First-principles data

Zn4SSeTe2 (space group P-4m2)
functional: SevenNet-l3i5 (machine-learned potential)
elastic constant C44: 30.23 GPa
Poisson's ratio (Hill average): 0.326
longitudinal speed of sound in a polycrystal: 4.005 km/s
transverse speed of sound in a polycrystal: 2.034 km/s
elastic Debye temperature: 230.1 K

Mg-Mn-Cu-Cd compound MgMnCu$_{4}$Cd$_{2}$ (space group P4/mmm)
functional: PET-OMat-S (machine-learned potential)
elastic constant C44: 60.33 GPa
highest zone-centre vibration of the computed cell: 241.3 cm⁻¹
Poisson's ratio (Hill average): 0.358
longitudinal speed of sound in a polycrystal: 3.997 km/s
transverse speed of sound in a polycrystal: 1.877 km/s
elastic Debye temperature: 253.7 K

Co-Pt compound Co$_{3}$Pt$_{5}$ (space group P4/mmm)
functional: EAM (force field)
elastic constant C44: 99.18 GPa
Poisson's ratio (Hill average): 0.370
longitudinal speed of sound in a polycrystal: 4.415 km/s
transverse speed of sound in a polycrystal: 2.007 km/s
elastic Debye temperature: 283.5 K

Al$_{4}$GaN$_{2}$As$_{3}$ (space group I$\bar{4}$m2)
functional: HSE06
elastic constant C44: 72.97 GPa
Poisson's ratio (Hill average): 0.267
Vickers hardness (empirical estimate): 8.838 GPa
longitudinal speed of sound in a polycrystal: 6.585 km/s
transverse speed of sound in a polycrystal: 3.712 km/s
elastic Debye temperature: 479.8 K

beryllium copper titanium telluride (BeCu$_{2}$TiTe$_{4}$) (space group I$\bar{4}$)
functional: PET-MAD-S 1.6 (machine-learned potential)
elastic constant C44: 18.83 GPa
Poisson's ratio (Hill average): 0.380
longitudinal speed of sound in a polycrystal: 3.689 km/s
transverse speed of sound in a polycrystal: 1.626 km/s
elastic Debye temperature: 184.2 K

KNaCdSnS4 (space group I-4)
functional: PET-OMat-S (machine-learned potential)
elastic constant C44: 12.46 GPa
Poisson's ratio (Hill average): 0.343
longitudinal speed of sound in a polycrystal: 3.276 km/s
transverse speed of sound in a polycrystal: 1.601 km/s
elastic Debye temperature: 176.1 K

Fe-Ni compound Fe$_{7}$Ni (space group I4/mmm)
functional: SevenNet-0 (machine-learned potential)
elastic constant C44: 97.38 GPa
Poisson's ratio (Hill average): 0.296
longitudinal speed of sound in a polycrystal: 4.589 km/s
transverse speed of sound in a polycrystal: 2.470 km/s
elastic Debye temperature: 363.3 K

NbRuN (space group P4/nmm)
functional: MACE-MPA-0 (machine-learned potential)
elastic constant C44: 83.16 GPa
Poisson's ratio (Hill average): 0.356
longitudinal speed of sound in a polycrystal: 6.507 km/s
transverse speed of sound in a polycrystal: 3.079 km/s
elastic Debye temperature: 448.6 K

Sc-Fe-In compound Sc$_{2}$FeIn (space group P4/mmm)
functional: PET-OMat-S (machine-learned potential)
elastic constant C44: 47.99 GPa
Poisson's ratio (Hill average): 0.275
longitudinal speed of sound in a polycrystal: 4.936 km/s
transverse speed of sound in a polycrystal: 2.751 km/s
elastic Debye temperature: 343.2 K

Li-Ag-In compound Li$_{2}$AgIn (space group F$\bar{4}$3m)
functional: PBEsol
elastic constant C44: 41.33 GPa
Poisson's ratio (Hill average): 0.315

Nb2Ru3Sn2 (space group R3m)
functional: PET-OMAD-S (machine-learned potential)
elastic constant C44: 73.24 GPa
Poisson's ratio (Hill average): 0.321
longitudinal speed of sound in a polycrystal: 5.439 km/s
transverse speed of sound in a polycrystal: 2.790 km/s
elastic Debye temperature: 360.6 K

MoPd2Cu (space group Fmmm)
functional: MACE-MPA-0 (machine-learned potential)
elastic constant C44: 100.7 GPa
highest zone-centre vibration of the computed cell: 204.4 cm⁻¹
Poisson's ratio (Hill average): 0.312
longitudinal speed of sound in a polycrystal: 5.270 km/s
transverse speed of sound in a polycrystal: 2.753 km/s
elastic Debye temperature: 376.2 K

PtHgF6 (space group R-3), with the lattice vectors of NiHgF6
functional: SevenNet-l3i5+D3(BJ) (machine-learned potential)
elastic constant C44: 19.79 GPa
Poisson's ratio (Hill average): 0.396
longitudinal speed of sound in a polycrystal: 3.158 km/s
transverse speed of sound in a polycrystal: 1.310 km/s
elastic Debye temperature: 187.5 K

cesium lead antimonide (CsPbSb) (space group P6$_{3}$mc)
functional: MACE-MPA-0 (machine-learned potential)
elastic constant C44: 9.85 GPa
Poisson's ratio (Hill average): 0.292
longitudinal speed of sound in a polycrystal: 2.304 km/s
transverse speed of sound in a polycrystal: 1.248 km/s
elastic Debye temperature: 116.8 K

PbNiRhPrSb (space group P4/nmm)
functional: PET-OMat-S (machine-learned potential)
elastic constant C44: 37.90 GPa
Poisson's ratio (Hill average): 0.347
longitudinal speed of sound in a polycrystal: 3.774 km/s
transverse speed of sound in a polycrystal: 1.828 km/s
elastic Debye temperature: 220.1 K

CaTaN2 (space group I41/amd)
functional: PET-OMAD-S (machine-learned potential)
elastic constant C44: 74.20 GPa
Poisson's ratio (Hill average): 0.256
longitudinal speed of sound in a polycrystal: 6.472 km/s
transverse speed of sound in a polycrystal: 3.706 km/s
elastic Debye temperature: 540.8 K

Eu-Ni-Sn compound EuNiSn$_{3}$ (space group I4mm)
functional: PET-OMat-S (machine-learned potential)
elastic constant C44: 10.36 GPa
Poisson's ratio (Hill average): 0.366
longitudinal speed of sound in a polycrystal: 3.332 km/s
transverse speed of sound in a polycrystal: 1.533 km/s
elastic Debye temperature: 177.2 K

copper bismuth telluride (CuBiTe$_{2}$) (space group I$\bar{4}$2d)
functional: SevenNet-0 (machine-learned potential)
elastic constant C44: 4.42 GPa
Poisson's ratio (Hill average): 0.450
longitudinal speed of sound in a polycrystal: 2.607 km/s
transverse speed of sound in a polycrystal: 0.785 km/s
elastic Debye temperature: 81.97 K

Na3Ag3Bi2 (space group R-3m)
functional: PBEsol
elastic constant C44: 9.45 GPa
Poisson's ratio (Hill average): 0.298
longitudinal speed of sound in a polycrystal: 2.621 km/s
transverse speed of sound in a polycrystal: 1.407 km/s
elastic Debye temperature: 158.5 K
median energy of the optical transitions: 1.583 eV

sodium tantalum fluoride (NaTaF$_{6}$) (space group P4$_{2}$/mcm)
functional: HSE06
elastic constant C44: -2.66 GPa

In$_{4}$GeSb$_{2}$Se (space group I$\bar{4}$2m)
functional: PET-MAD-S 1.6 (machine-learned potential)
elastic constant C44: 25.91 GPa
Poisson's ratio (Hill average): 0.317
longitudinal speed of sound in a polycrystal: 3.586 km/s
transverse speed of sound in a polycrystal: 1.857 km/s
elastic Debye temperature: 194.6 K

V-Ir compound V$_{3}$Ir$_{2}$ (space group P4/mmm)
functional: PET-OMat-S (machine-learned potential)
elastic constant C44: 116.1 GPa
Poisson's ratio (Hill average): 0.318
longitudinal speed of sound in a polycrystal: 5.429 km/s
transverse speed of sound in a polycrystal: 2.802 km/s
elastic Debye temperature: 389.4 K

NbAg4 (space group R-3m)
functional: PET-OMat-S (machine-learned potential)
elastic constant C44: 26.29 GPa
Poisson's ratio (Hill average): 0.403
longitudinal speed of sound in a polycrystal: 3.598 km/s
transverse speed of sound in a polycrystal: 1.450 km/s
elastic Debye temperature: 186.9 K

MnPd3PtNi3 (space group P-4m2)
functional: PET-OMat-S (machine-learned potential)
elastic constant C44: 85.82 GPa
Poisson's ratio (Hill average): 0.334
longitudinal speed of sound in a polycrystal: 4.683 km/s
transverse speed of sound in a polycrystal: 2.337 km/s
elastic Debye temperature: 327.7 K